| crystal | system | functional | remark | result |
|---|---|---|---|---|
| N dopant at the O site of amorphous In-Ga-O with cation ratio In:Ga = 2:1 | at an O site originally bonded to Ga at 1.85 Å, In at 2.17 Å, In at 2.18 Å, Ga at 2.23 Å | HSE06 (relaxed in HSE06) | a learned potential made the glass; not checked against measurements, and a related check on crystals missed; one site in one model | E_c − ε(1+/0) 0.50 eV; E_c − ε(0/1-) 0.81 eV; ε(1+/1-) − E_v 1.71 eV; ε(1+/0) − E_v 1.87 eV; ε(0/1-) − E_v 1.56 eV |
| gas-phase dissociative electron attachment e⁻ + GeMe3(iPr) → GeMe2(iPr) + CH3⁻ | - | B2GP-PLYP-D3(BJ)//ωB97X-D3(BJ) | not checked against measurements | thermochemical reaction threshold ΔE(0 K) 3.44 eV |
| surface step NH3* + Br* → NH2* + HBr* on an Mo(110) slab carrying 3.6 preadsorbed Br atoms per nm² | 1.12 nm² cell | RPBE//rev-vdW-DF2 | not checked against measurements | reaction energy for separately adsorbed reactants and products 1.62 eV |
| Be-substituted rocksalt MgO (2 Be_Mg per 16-f.u. cell) | one quasi-random cell, (001) film clamped to the lattice of TiN, space group P1, pseudocubic axes a ≤ b | LDA | the same calculation in PBEsol on the r2SCAN+rVV10 structure missed its lab check | ε_∞,aa 3.15; bb component of the electronic dielectric tensor 3.17; high-frequency dielectric constant along c 3.13 |